Computed values

According to HSE06, near-interface C interstitial in nitrided SiO2/4H-SiC on the polar faces (1.8 Å into the amorphous SiO2 from interface 1, the Si face, (0001), of 4H-SiC against nitrided SiO2, bonded to 1 C + 1 H at charge +2, bonded to 1 C + 2 Si at charge -2) (remark: one site in one model; the defect moves or rebonds away from this site; this method missed its lab check) has an isotropic C-13 hyperfine coupling of the atom with the most spin at charge state +1 of 241.1 MHz.